compound; symmetry; case; theory; remark; formation energy [eV per atom]
HfTiSnS6 (hafnium titanium tin sulfide); Cm, monoclinic; -; GAM; doubtful: it includes the strain energy of another functional's geometry; -0.70
hafnium pentatelluride (HfTe5); Cm, monoclinic; -; r2SCAN+D3(BJ); -; -0.46
BaAg2HfSe4; I222; -; GGA-PBEsol; -; -0.98
ordered Hf0.6Zr0.4Se2; C2/m, monoclinic; sheet, 1-layer slab; MACE-MPA-0+D3(BJ) (machine-learned potential); -; -1.26
ordered Sb2Se1.5Te1.5; Immm, orthorhombic; -; GGA-PBEsol; -; -0.03
FeCo3N4 (iron cobalt nitride); P-43m, cubic; -; PET-OMat-S (machine-learned potential); -; -0.03
Si2As2O; Cmc21; -; r²SCAN; -; -0.77
Ag-Au-In compound AgAu4In; C2, monoclinic; -; r²SCAN; -; -0.12
Ba6Se3S2; C2; -; r²SCAN; -; -2.15
eulytine (bismuth orthosilicate); -; -; GGA-PBEsol; -; -2.11
orthorhombic CuGeO3; Pmma; -; r2SCAN+D3(BJ); -; -1.39
TiSn2TaS8 (titanium tin tantalum sulfide); P2/m, monoclinic; sheet, 1-layer slab; HSE06+D3(BJ); doubtful: it includes the strain energy of another functional's geometry; -0.82
Sr-Ca-Ni-Zn compound SrCaNiZn; R3m, rhombohedral; -; HSE; doubtful: it includes the strain energy of another functional's geometry; -0.14
ordered Hg0.6Zn0.4Te; R3m, rhombohedral; -; GGA-PBEsol; -; -0.23
Mg2Cd2S3Se; Pmmm, orthorhombic; -; HSE; -; -1.03
Y-Pt-Bi compound Y2Pt2Bi; P4/mbm, tetragonal; -; r²SCAN; -; -1.18
Rb2In2SeS3; Pm, monoclinic; -; r²SCAN; -; -1.07
W-Ni-Zn compound WNi3Zn2; P4/mmm, tetragonal; -; AM05; doubtful: it includes the strain energy of another functional's geometry; -0.18
Y-Pt-Al compound Y2Pt6Al; C2/m, monoclinic; -; r2SCAN-L; doubtful: it includes the strain energy of another functional's geometry; -1.10
Ga6Al4As3NP6; C2, monoclinic; -; r²SCAN; -; -0.56
Zr-Ta-W compound Zr3TaW8; P3m1, trigonal; -; HSE; -; -0.07
La-Zr-Cu compound LaZrCu; Cmcm, orthorhombic; -; BLYP; doubtful: it includes the strain energy of another functional's geometry; -0.05
Zr-Co-Ga compound ZrCoGa2; Cmcm, orthorhombic; -; GGA-PBEsol; -; -0.59
FePt2Ni6; C2/m; -; SevenNet-0 (machine-learned potential); -; 0.02
LuCuAs2 (lutetium copper arsenide); P4/nmm, tetragonal; -; r²SCAN; -; -0.86
Bi2Sb4S4Te5; Cm; sheet, 1 layer; r2SCAN+D3(BJ); -; -0.20
GaAl3As2Sb2; Pm, monoclinic; -; MS2; -; -0.35
Ag7Cu3; P4mm; -; optPBE-vdW; doubtful: it includes the strain energy of another functional's geometry; 0.06
Ca-Ag-Ga compound CaAgGa4; C2/m, monoclinic; -; r2SCAN+D3(BJ)-ATM; -; -0.27
Y2HfN3 (yttrium hafnium nitride); I4/mmm, tetragonal; -; r²SCAN; -; -1.94
MgY5Sc4; P4/mmm; -; r²SCAN; doubtful: it includes the strain energy of another functional's geometry; 0.06
La4PdRh3; Cm; -; LAK; doubtful: it includes the strain energy of another functional's geometry; -0.77